Task: estimate the PBEsol result for the Ru-Co compound Ru₃Co₅ (Cmmm).
Answer: electronic density of states near the Fermi level (within about 0.2 eV) 1.491 states/eV per atom, near-E_F spin polarization 4.46 % and maximum local spin moment 1.125 Bohr magnetons

Q: What does r²SCAN give for the Ba-Mg-Ga-Sn compound Ba₂Mg₄GaSn₃ (P4̄m2) (under uniaxial strain of +1.5% in the [001] direction)?
A: The electronic density of states near the Fermi level (within about 0.2 eV) is 0.344 states/eV per atom, the strain energy per atom is 0.871 meV per atom and the σ_uniaxial (tensile > 0) is 0.879 GPa.

Q: What does AM05 give for tungsten vanadium carbide (WV₂C) (Cmcm) (under uniaxial strain of +2% in the [100] direction)?
A: The electronic density of states near the Fermi level (within about 0.2 eV) is 0.487 states/eV per atom.

Q: What does rSCAN give for the Sn-Ni-In compound SnNiIn₂ (P3m1)?
A: The electronic density of states near the Fermi level (within about 0.2 eV) is 0.507 states/eV per atom.